Simulation summary

Task: estimate the r2SCAN+rVV10 result for Mg2In6Sn in P-1.
Answer: formation energy from the elements -0.05 eV per atom

Q: What does r²SCAN give for a neutral vacant Y site (Va_Y) in rhombohedral Ni3Y in R-3m, rhombohedral (Y-rich)?
A: The E_f is 1.96 eV.

Task: estimate the r²SCAN result for the (10-17) surface of rhombohedral Co3FeTb2 in R-3m, rhombohedral.
Answer: surface energy γ 1.61 J/m2

Task: estimate the a hydrogen-like model (on r2SCAN's band mass) result for a Ga interstitial (Ga_i) in rhombohedral In4ZnP4S in R3m, rhombohedral (remark: a hydrogen-like estimate).
Answer: donor ionization energy 0.01 eV

Task: estimate the RPBE result for triclinic Zr4HfC4 in P-1, triclinic (slab: large).
Answer: energy of hydrogen adsorption with the revised Perdew–Burke–Ernzerhof (RPBE) functional -0.90 eV

Q: What does r2SCAN+D4 give for Bi2GeTe4 in R-3m?
A: The formation energy from the elements is -0.19 eV per atom.
Experiment gives it a formation enthalpy of -114 kJ/mol.

Task: estimate the r²SCAN result for the (201) surface of orthorhombic Pd2NdGe in Pnma, orthorhombic (remark: on (201), next to Pd).
Answer: dissociation barrier of adsorbed H2S (r2SCAN) 0.02 eV and E_ads(dissociated H2S, adjacent fragments, r2SCAN) -1.50 eV

Q: What does r²SCAN give for the (110) surface of tetragonal K3VO4 (tripotassium vanadate) in I-42m, tetragonal?
A: The surface energy γ is 0.33 J/m2.

Q: What does r2SCAN with spin-orbit coupling give for cubic ordered Sr0.25Ca0.75O in Pm-3m, cubic?
A: The conduction-band-edge spin splitting calculated with r²SCAN is 0.000 meV, the coefficient of the k-linear term in the conduction-band-edge spin splitting calculated with r2SCAN is 0.00 eV Å, the Rashba-like share of the spin pattern at the bottom of the conduction band (r2SCAN meta-GGA) is 0.00 % and the r2SCAN VBM valley splitting is 0.000 meV.

Q: What does GGA-PBEsol give for the (201) surface of tetragonal TiHf2Si2 in P4/mbm, tetragonal?
A: The surface energy γ is 2.22 J/m2.

Task: estimate the r2SCAN+U+rVV10 result for MoCl3 in P-31c.
Answer: formation energy from the elements -1.31 eV per atom
In the lab, MoCl3 (phase not stated) shows a formation enthalpy of -392.9 kJ/mol, or -1.018 eV/atom (298 K).

Q: What does r²SCAN give for Pa3Mn2Al3 in C2/m?
A: The D_calc is 9.55 g/cm^3, the energy above the convex hull of competing phases is 48 meV atom⁻¹, the cohesive energy of the solid is 4.78 eV per atom and the density of states at the Fermi energy is 1.03 per eV per atom.